Calculated properties

At the DFT (r2SCAN) level, Hf2V2FeRuNi2 (Pmm2, No. 25) (superlattice period 2 + 2) shows an energy of formation of -0.21 eV/atom.

According to hybrid DFT (HSE06), Rh2PtTi2Al2 (R3m, No. 160) (superlattice period 1 + 1) has a theoretical band gap of 0.89 eV.

At the PBEsol+DMFT level, hcp Ru (P63/mmc) shows a largest lasting moment of a d shell in the paramagnet of 0.090 μB, a largest instantaneous moment of a d shell of 1.584 μB and a mass enhancement of the quasiparticles of 1.183.

According to mBJ, LiTaFeSn (F-43m, No. 216) has a hole mass (harmonic mean over directions) of 0.895 m_e.

According to hybrid DFT (HSE06), AuMnS2 (P2/c, No. 13) has a net moment of 0.50 μB/atom.

According to DFT (r2SCAN), Y2Hf4C3N3 (P2/c) (2 + 2 superlattice) has a density of 10.33 g/cm³, a mean distance to the nearest neighbour of 2.293 Å, a lattice constant a of 8.221 Å, a lattice constant b of 6.625 Å, a lattice constant c of 5.724 Å and a β of the conventional cell of 90.16 °.

At the SevenNet-l3i5 (machine-learned potential) level, PtAlIn (P4/mmm, No. 123) (superlattice period 2 + 2) shows an energy of formation of -0.71 eV/atom.

According to DFT-PBEsol, Zr4Ta2BiSb (P4/mmm, No. 123) (superlattice period 1 + 1) has an energy of formation of -0.28 eV/atom.

According to r2SCAN+rVV10, an isolated sheet of Ni3GeTe2 (2L, parallel orientation, Te eclipsing Te) has a theoretical band gap of 0.00 eV.

At the hybrid DFT (HSE06) level, Sr2AlInBi4 (P4/mmm, No. 123) (superlattice period 1 + 1) shows a theoretical band gap of 0.00 eV.

According to PBEsol+SOC, Mn4Al2InGa (P4/mmm, No. 123) (superlattice period 1 + 1) has a density of states within about 0.4 eV of the Fermi level of 0.562 states/eV per atom, a largest spin moment on one atom of 2.412 μB and a largest orbital moment on one atom, in size of 0.023 μB.

At the MACE-MPA-0 (machine-learned potential) level, BaSrMg2Co2Ga4 (P4/mmm, No. 123) (superlattice period 2 + 2) shows an energy of formation of -0.27 eV/atom.

According to rMS-RPBEl, TaTiSi (P4/mbm, No. 127) (superlattice period 1 + 1) has a density of states within about 0.4 eV of the Fermi level of 0.602 states/eV per atom.

According to DFT (r2SCAN), Rh2AlIn (P-3m1, No. 164) (superlattice period 3 + 3) has a density of 9.655 g/cm³, a mean distance to the nearest neighbour of 2.572 Å, a lattice constant a of 4.379 Å, a lattice constant c of 10.80 Å, a mean distance from In to its 8 nearest neighbours of 2.745 Å and a mean distance from Al to its 8 nearest neighbours of 2.633 Å.

At the DFT (r2SCAN) level, YZn2Al2 (P4/nmm, No. 129) shows a density of 4.983 g/cm³, a mean distance to the nearest neighbour of 2.610 Å, a lattice constant a of 4.125 Å, a lattice constant c of 10.72 Å and a mean distance from Al to its 4 nearest neighbours of 2.522 Å.

At the hybrid DFT (HSE06) level, BaLaCuS3 (P21/m) shows a mean distance from S to its nearest neighbour of 2.544 Å.